First-principles data

| Compound | Space group | Case | Theory | Net spin moment of the cell [μB] | Largest spin moment on one atom [μB] |
|---|---|---|---|---|---|
| Ni₃TeO₆ | R3 | neutral oxygen self-interstitial (Oᵢ), 40-site supercell | DFT (PBEsol) | 8.002 | 1.456 |